formula	space group	system	theory	result
Zr2Si3Ge	Amm2, no. 38	-	r²SCAN	heat of formation -0.64 eV/atom
Zr3C2	P4/mbm, no. 127	-	r²SCAN+SOC	D(E) averaged from about 0.2 eV below to about 0.2 eV above EF 0.559 states/eV per atom
InGa2AlSb4	P-42m, no. 111	-	GGA-PBEsol	average volume per atom 30.2 A^3/atom
W2CoIr	Pmma, no. 51	ε_biax = -0.75% in the (010) plane	PET-MAD-S 1.6 (machine-learned potential)	strain-induced change in total energy 3.023 meV/atom; mean in-plane stress (negative in compression) -4.687 GPa